DFT results

CuAg12Au3 (P4/mmm)
functional: r2SCAN
number of electrons in occupied 3d states per Cu atom: 9.8
occupied Cu 3d band center relative to the Fermi level: -2.38 eV
number of electrons in occupied 4d states per Ag atom: 9.9
occupied Ag 4d band center relative to the Fermi level: -4.76 eV
number of electrons in occupied 5d states per Au atom: 9.8
occupied Au 5d band center relative to the Fermi level: -4.34 eV

Ti<sub>4</sub>ZnBi<sub>2</sub> (I4/mcm, tetragonal)
functional: r2SCAN
number of electrons in occupied 3d states per Ti atom: 3.0
occupied Ti 3d band center relative to the Fermi level: -1.61 eV
number of electrons in occupied 3d states per Zn atom: 9.9
occupied Zn 3d band center relative to the Fermi level: -7.37 eV
number of electrons in occupied 6s states per Bi atom: 1.7
occupied Bi 6s band center relative to the Fermi level: -11.50 eV

Cr<sub>2</sub>Rh<sub>5</sub> (C2/c, monoclinic)
functional: r2SCAN
number of electrons in occupied 3d states per Cr atom: 4.9
occupied Cr 3d band center relative to the Fermi level: -2.22 eV
number of electrons in occupied 4d states per Rh atom: 8.2
occupied Rh 4d band center relative to the Fermi level: -3.14 eV

Ba<sub>4</sub>CaCu<sub>2</sub>O<sub>6</sub>(CO<sub>3</sub>) (Amm2, orthorhombic)
functional: r2SCAN+U
remark: Its Cu is formally divalent, but has no moment here. Opposed spins weren't tried, and may lie lower and have a far wider gap, so this state and its values may be false
number of electrons in occupied 2p states per O atom: 5.1
occupied O 2p band centre relative to the VBM: -2.73 eV

Sr2MnPaO6 (I4/mmm)
functional: r2SCAN+U
number of electrons in occupied 2p states per O atom: 4.9
occupied O 2p band centre relative to the VBM: -3.61 eV

Zr<sub>6</sub>PdSn<sub>2</sub> (P-62m, hexagonal)
functional: r2SCAN
number of electrons in occupied 4d states per Zr atom: 3.0
occupied Zr 4d band center relative to the Fermi level: -1.47 eV
number of electrons in occupied 4d states per Pd atom: 9.0
occupied Pd 4d band center relative to the Fermi level: -4.24 eV
number of electrons in occupied 5s states per Sn atom: 1.3
occupied Sn 5s band center relative to the Fermi level: -7.82 eV

LaMnGa<sub>4</sub> (Pmma, orthorhombic)
functional: r2SCAN
number of electrons in occupied 4s states per Ga atom: 1.1
occupied Ga 4s band center relative to the Fermi level: -6.16 eV
number of electrons in occupied 4p states per Ga atom: 2.0
occupied Ga 4p band center relative to the Fermi level: -3.17 eV

GdPt<sub>2</sub>InSi (P4/nmm, tetragonal)
functional: r2SCAN
number of electrons in occupied 5s states per In atom: 1.1
occupied In 5s band center relative to the Fermi level: -6.14 eV
number of electrons in occupied 5p states per In atom: 2.2
occupied In 5p band center relative to the Fermi level: -3.43 eV
number of electrons in occupied 3p states per Si atom: 2.9
occupied Si 3p band center relative to the Fermi level: -4.40 eV

Na<sub>2</sub>HfGe<sub>2</sub>O<sub>7</sub> (P-1, triclinic)
functional: r2SCAN
number of electrons in occupied 5d states per Hf atom: 1.7
occupied Hf 5d band centre relative to the VBM: -2.88 eV
number of electrons in occupied 4s states per Ge atom: 0.5
occupied Ge 4s band centre relative to the VBM: -6.75 eV
number of electrons in occupied 4p states per Ge atom: 1.0
occupied Ge 4p band centre relative to the VBM: -3.72 eV

SrCu<sub>2</sub>Al<sub>3</sub> (Cmcm, orthorhombic)
functional: r2SCAN
number of electrons in occupied 3d states per Cu atom: 9.7
occupied Cu 3d band center relative to the Fermi level: -3.84 eV
number of electrons in occupied 3p states per Al atom: 2.7
occupied Al 3p band center relative to the Fermi level: -3.10 eV

ZrRh<sub>5</sub>Si (P4/mmm, tetragonal)
functional: r2SCAN
number of electrons in occupied 4d states per Zr atom: 2.9
occupied Zr 4d band center relative to the Fermi level: -2.61 eV
number of electrons in occupied 4d states per Rh atom: 8.3
occupied Rh 4d band center relative to the Fermi level: -2.52 eV
number of electrons in occupied 3p states per Si atom: 2.7
occupied Si 3p band center relative to the Fermi level: -4.00 eV

Ba<sub>4</sub>RhIn (C2/c, monoclinic)
functional: r2SCAN
number of electrons in occupied 5p states per In atom: 3.4
occupied In 5p band center relative to the Fermi level: -0.78 eV